When PuPd3C (space group Pm-3m, cubic) is calculated with GGA-PBEsol, the heat of formation is -0.03 eV per atom. We ran TPSS on BaPbZr2O6 (space group Pmm2) (remark: doubtful: it includes the strain energy of another functional's geometry) and found that its heat of formation is -2.96 eV per atom. We ran GGA-PBEsol on Cd2Hg2ZnTe5 (space group I-4m2, tetragonal) and found that its heat of formation is -0.28 eV per atom. When AuZn5 (space group Amm2, orthorhombic) is calculated with HSE (remark: doubtful: it includes the strain energy of another functional's geometry), the heat of formation is -0.09 eV per atom. When Y3Te2Se2 (space group C2/m, monoclinic) is calculated with GGA-PBEsol, the heat of formation is -1.69 eV per atom. We ran GAM on SrAuCu4 (space group P-6m2, hexagonal) and found that its heat of formation is 0.02 eV per atom. When Hg4Be3Se2Te5 (space group R3m, rhombohedral) is calculated with PET-OMAD-S (machine-learned potential), the heat of formation is -0.18 eV per atom. We ran r2SCAN+SOC on CaAuZn (space group Pnma, orthorhombic) (remark: doubtful: it includes the strain energy of another functional's geometry) and found that its heat of formation is -0.68 eV per atom. When Na2HgMnCl6 (space group R3, rhombohedral) is calculated with DFT-LDA, the heat of formation is -1.32 eV per atom. When MgAu2SiS4 (space group I-42m, tetragonal) is calculated with r²SCAN, the heat of formation is -0.59 eV per atom. When In3AlSb2As2 (space group P3m1) is calculated with optB86b-vdW, the heat of formation is -0.13 eV per atom. We ran rVV10 on CoPt2In3 (space group P-3m1, trigonal) and found that its heat of formation is -0.14 eV per atom. We ran MACE-MPA-0 (machine-learned potential) on LaScO (space group P4/nmm) and found that its heat of formation is -1.76 eV per atom. When NiIn4Ag (space group P4/mmm) is calculated with MACE-MPA-0 (machine-learned potential), the heat of formation is 0.01 eV per atom. When BaSrRu2O6 (space group P3m1, trigonal) is calculated with r²SCAN, the heat of formation is -2.00 eV per atom. When Au3PO4 (space group P-43m, cubic) is calculated with MS0, the heat of formation is -0.48 eV per atom. We ran PET-OMAD-S+D3(BJ) (machine-learned potential) on Sr2SnI6 (space group R-3m) and found that its heat of formation is -1.65 eV per atom. When SrMgNi2Si2 (space group P-3m1) is calculated with OFR2 (remark: doubtful: it includes the strain energy of another functional's geometry), the heat of formation is -0.50 eV per atom. When Ir2Ni2Ge3Si (space group Pm, monoclinic) is calculated with GGA-PBEsol, the heat of formation is -0.44 eV per atom. When La4Y2C3Se3 (space group C2/m, monoclinic) is calculated with r2SCAN+SOC, the heat of formation is -1.30 eV per atom. When Rb2TeCl4Br2 (space group I4/mmm, tetragonal) is calculated with WC (remark: doubtful: it includes the strain energy of another functional's geometry), the heat of formation is -1.29 eV per atom. We ran r2SCAN+D3(BJ) on La2Ti2O7 (space group P21) and found that its heat of formation is -3.68 eV per atom. We ran r²SCAN on BaSrScTiO6 (space group F-43m, cubic) and found that its heat of formation is -3.25 eV per atom. We ran HSE on Ag4Cl2IBr (space group Ama2, orthorhombic) and found that its heat of formation is -0.55 eV per atom. We ran GGA-PBEsol on Sr4PbS5 (space group I4/mmm) and found that its heat of formation is -1.87 eV per atom. We ran r²SCAN on La2Pt4InSn3 (space group P-4m2, tetragonal) and found that its heat of formation is -0.98 eV per atom. We ran r²SCAN on Ni2AgAl5 (space group P2, monoclinic) and found that its heat of formation is -0.21 eV per atom. When NbMo3 (space group P2_1/m, monoclinic) is calculated with r²SCAN, the heat of formation is 0.26 eV per atom. When Sn4SSe2Te (space group P4/mmm, tetragonal) is calculated with HSE (remark: doubtful: it includes the strain energy of another functional's geometry), the heat of formation is -0.32 eV per atom. When MgCoSn2O6 (space group R3) is calculated with HSE (remark: doubtful: it includes the strain energy of another functional's geometry), the heat of formation is -1.86 eV per atom. We ran MS-PBEl on CaLi4P2 (space group Cmmm, orthorhombic) (remark: doubtful: it includes the strain energy of another functional's geometry) and found that its heat of formation is -0.63 eV per atom. When Cd2NiC10N4O8H14Cl4 (space group P-1, triclinic) is calculated with r²SCAN, the heat of formation is -0.69 eV per atom.